First-principles data

Sc3Te2Se (P-3m1) / AM05 / atomic volume 22.8 Å³/atom
Ba3Ca2SnS6 (C2) / r²SCAN+rVV10+SOC (remark: doubtful) / hole effective mass (harmonic mean over directions) 1.114 m0